We ran SevenNet-0 (machine-learned potential) on C substituting for N (next to 2 In, 2 Sc and 2 Y) in YSc4In3N8 in C2/m (1 in 16) and found that its substitution energy is 2.43 eV.
When Y substituting for Nb in rhombohedral perovskite potassium niobate (on 1 of 7 sublattice sites) is calculated with r2SCAN+D3(BJ)-ATM, the substitution energy is 3.22 eV.
We ran DFT (PBEsol) on Ag substituting for Cu (site 1 of 2) in tricopper silicide in Pmmn (on 1 of 24 sublattice sites) and found that its substitution energy is 0.73 eV.
We ran DFT-LDA on Zn substituting for Al (site 2 of 2) in Ga2Al3N5 in Imm2 (1 in 15) (remark: doubtful: it includes the strain energy of another functional's geometry) and found that its substitution energy is 4.60 eV.
We ran r2SCAN+D3(BJ) on Br substituting for S (site 3 of 4) in ordered SnS1.6Se0.4 in P-3m1 (on 1 of 24 sublattice sites) (remark: doubtful) and found that its substitution energy is 0.23 eV.
When Na substituting for Cu in stannite-type Cu2CdSnTe4 (on 1 of 8 sublattice sites) is calculated with HSE06 hybrid DFT (remark: doubtful: it includes the strain energy of another functional's geometry), the substitution energy is -0.68 eV.
When Pt substituting for Ni in a sheet of nickel disulfide (on 1 of 8 sublattice sites) is calculated with r2SCAN+rVV10, the substitution energy is 0.03 eV.
We ran r2SCAN+SOC on Nb substituting for Ca in CaCu2O3 in Pmmn (on 1 of 8 sublattice sites) (remark: doubtful: it includes the strain energy of another functional's geometry) and found that its substitution energy is -0.08 eV.
We ran r2SCAN meta-GGA on Al substituting for Mg in Mg2Pt in I4/mcm (on 1 of 16 sublattice sites) and found that its substitution energy is -0.12 eV.
We ran OFR2 on Sb substituting for Sn (site 2 of 4) in Si6CSn4Ge in P1 (1 in 12) (remark: doubtful: it includes the strain energy of another functional's geometry) and found that its substitution energy is 0.50 eV.
We ran r2SCAN meta-GGA on O substituting for C (next to 6 Nb) in TiNb5C2N4 in P1 (on 1 of 8 sublattice sites) (remark: doubtful) and found that its substitution energy is -2.72 eV.
When O substituting for B in TiMoB4 in P6/mmm (on 1 of 16 sublattice sites) is calculated with HSE06 hybrid DFT, the substitution energy is 1.47 eV.
When Ga substituting for In (12-fold site) in BaPt4In6 in P-6m2 (on 1 of 18 sublattice sites) is calculated with PET-MAD-S 1.6 (machine-learned potential), the substitution energy is 0.08 eV.
We ran r2SCAN meta-GGA on Cl substituting for Se (site 7 of 7) in a sheet of ordered SnS0.25Se1.75 (on 1 of 21 sublattice sites) (remark: doubtful) and found that its substitution energy is -0.75 eV.
When P substituting for N (site 1 of 2) in Y5TiN6 in C2/m (on 1 of 18 sublattice sites) is calculated with r2SCAN+D3(BJ) (remark: doubtful: it includes the strain energy of another functional's geometry), the substitution energy is 2.39 eV.
We ran r2SCAN meta-GGA on Sc substituting for Ni in CaF2-type nickel disilicide (on 1 of 8 sublattice sites) and found that its substitution energy is 2.72 eV.
When Cs substituting for Ba in BaW2O6 in C2/m (on 1 of 4 sublattice sites) is calculated with r2SCAN+rVV10+SOC (remark: doubtful: it includes the strain energy of another functional's geometry), the substitution energy is 4.48 eV.
We ran DFT (PBEsol) on Ti substituting for Sc in scandium aluminate perovskite (on 1 of 8 sublattice sites) and found that its substitution energy is 2.53 eV.
When Ca substituting for Rb (site 2 of 2) in ordered Rb0.8K0.2H in R-3m (on 1 of 12 sublattice sites) is calculated with DFT (PBEsol), the substitution energy is 0.04 eV.
We ran PET-OMat-S (machine-learned potential) on Sb substituting for Se in a sheet of Nb2WS4Se2 (on 1 of 8 sublattice sites) and found that its substitution energy is 1.97 eV.
We ran MS-PBEl on Sr substituting for Y (site 3 of 3) in MgY3Ag4 in P4/mmm (on 1 of 12 sublattice sites) (remark: doubtful: it includes the strain energy of another functional's geometry) and found that its substitution energy is 0.69 eV.
We ran HSE06 hybrid DFT on As substituting for Ag in silver aluminum telluride in I-42d (on 1 of 8 sublattice sites) and found that its substitution energy is 2.24 eV.
We ran SevenNet-0 (machine-learned potential) on Mg substituting for Ca in CaScS2 in R-3m (1 in 7) and found that its substitution energy is 1.69 eV.
When Cd substituting for vanadium in C15 TaV2 in Fd-3m (on 1 of 16 sublattice sites) is calculated with r2SCAN meta-GGA, the substitution energy is 1.09 eV.
When Ca substituting for Er in ErPd2Si2 in I4/mmm (on 1 of 5 sublattice sites) is calculated with BEEF-vdW (remark: doubtful: it includes the strain energy of another functional's geometry), the substitution energy is 0.25 eV.
We ran MACE-MPA-0 (machine-learned potential) on S substituting for N in epsilon-tricobalt nitride (on 1 of 6 sublattice sites) and found that its substitution energy is 0.42 eV.
We ran r2SCAN meta-GGA on Sn substituting for Mo in MoAl5 in C2/c (on 1 of 6 sublattice sites) and found that its substitution energy is 4.39 eV.
When In substituting for Pb (site 2 of 3) in ordered PbSe0.75Te0.25 in Imm2 (on 1 of 16 sublattice sites) is calculated with MS1 (remark: doubtful: it includes the strain energy of another functional's geometry), the substitution energy is 0.42 eV.
We ran r2SCAN meta-GGA on Sn substituting for As (site 2 of 2) in Sc8As3Se4 in C2/m (on 1 of 6 sublattice sites) and found that its substitution energy is 2.33 eV.
When La substituting for Ca in Sr2CaTaO6 in P2_1/c (on 1 of 4 sublattice sites) is calculated with r2SCAN meta-GGA, the substitution energy is -3.39 eV.
We ran r2SCAN+rVV10 on S substituting for N in Ga4NP2As in Pm (on 1 of 4 sublattice sites) and found that its substitution energy is -1.03 eV.
We ran r2SCAN meta-GGA on Sb substituting for Nb in A15 Nb3Si in Pm-3n (1 in 24) and found that its substitution energy is 0.53 eV.